Crystal & Symmetry & Theory & Average volume per atom [Å³ per atom] \\
\hline
Cs2NpBr6 & Fm-3m & PBEsol & 36.6 \\